Calculated properties

Q: What does PET-OMAD-S (machine-learned potential) give for In6N4PAs (space group P3m1) (biaxial ε∥ = -1%, (0001) plane)?
A: The E_strained − E_unstrained is 1.892 meV atom⁻¹ and the mean in-plane stress σ∥ (positive = tensile) is -1.612 GPa.

Task: estimate the HSE12s result for IrF4 (space group Fdd2) (at 5 GPa).
Answer: computed band-gap energy 2.20 eV

Task: estimate the r2SCAN-L result for TaWS3Se (space group P3m1) (remark: doubtful: it includes the strain energy of another functional's geometry).
Answer: ΔHf -0.95 eV/atom

Q: What does MS-B86bl give for In3Y3RhCuZn (space group P-62c) (remark: doubtful: it includes the strain energy of another functional's geometry)?
A: The ΔHf is -0.62 eV/atom.